Computed values

Calculations on Li7Ge2O6F3 in Cmc2_1 with r2SCANh yield a calculated band gap of 5.8 eV.

With HSE, we obtain for Cu2Mg5F12 in C2/m a calculated band gap of 3.0 eV.

With HSE06 with spin-orbit coupling, we obtain for KPbSb in P63mc a calculated band gap of 0.2 eV.

Calculations on Hf3NiCu2Al3 in P-62m with r²SCAN yield a calculated band gap of 0.0 eV.

With r2SCAN+rVV10, we obtain for LuAuTe2 in C2/m a calculated band gap of 0.8 eV.

With r²SCAN, we obtain for VNi2Be in P4/mmm a calculated band gap of 0.0 eV.

Calculations on rubidium strontium fluoride (RbSrF3) in R3c with HSE yield a calculated band gap of 8.2 eV.

With r2SCAN+U, we obtain for LiFe2VO6 in R3 a calculated band gap of 1.9 eV.

Calculations on RbXeF3 in P63/mmc with HSE yield a calculated band gap of 3.0 eV.

Calculations on NaMnF5 in C2/m with r²SCAN yield a calculated band gap of 1.9 eV.

Calculations on La3Mn2Ta2O12 in P1 with GGA-PBE yield a calculated band gap of 0.0 eV.

Calculations on lead tetroxide (Pb3O4) in Pbam with HSE yield a calculated band gap of 2.0 eV. Experimentally, Pb3O4 (red lead, P42/mbc) has a band gap of 2.25 eV.

Calculations on K2TiS3 in Amm2 with HSE yield a calculated band gap of 2.3 eV.

With HSE, we obtain for Cs2PbSn in Pmmn a calculated band gap of 1.4 eV.

Calculations on Mg3Br4Cl2 in C2/m with HSE yield a calculated band gap of 5.9 eV.

With r2SCAN+U+rVV10, we obtain for Cr2TaO6 in C2/m a calculated band gap of 0.2 eV.